A Ni-for-Au substitution in AuBaCu (space group P$\bar{6}$m2) (1 in 8) was studied in GGA-PBEsol (remark: doubtful), where its density of states within about 0.4 eV of the Fermi energy equals 0.419 states/eV per atom.